First-principles data

## formation of Mo(NH)Cl₂* and O* from MoO(NH)Cl₂* on the Mo/N-terminated β-Mo₂N(001) slab
rev-vdW-DF2 results
remark: the program warned about an electronic state
Mo-O distance in the transition state (breaking bond): 3.56 Å
magnitude of the transition state's imaginary frequency (rigid slab): 115 cm-1
net Bader charge on the adsorbate in the transition state: -1.76 e
zero-point correction to the forward barrier: -0.04 eV

## the reaction Mo(C6H6)(CO)* → Mo(C6H6)* + CO* on Mo(110)
rev-vdW-DF2 results
remark: an earlier saddle may be higher
Mo-O distance in the transition state (breaking bond): 2.97 Å
magnitude of the transition state's imaginary frequency (rigid slab): 67 cm-1
net Bader charge on the adsorbate in the transition state: -1.71 e
zero-point correction to the forward barrier: -0.01 eV